{"formula": "SrSnS3", "sg": "Cmcm", "xc": "DFT (PBEsol)", "atomic volume [Å^3/atom]": 22.4}
{"formula": "CuO2F", "sg": "C222_1, orthorhombic", "xc": "r2SCAN meta-GGA", "remark": "doubtful: it includes the strain energy of another functional's geometry", "E_form [eV atom⁻¹]": -0.72}